First-principles data

Compound & Space group & Method & Refractive index from the HSE06 hybrid functional & HSE06-calculated refractive-index anisotropy Δn \\
\hline
brownmillerite Sr2In2O5 & Ima2, no. 46 & HSE06, on the structure from r²SCANh, of the electrons alone, at long wavelengths & 1.900 & 0.031 \\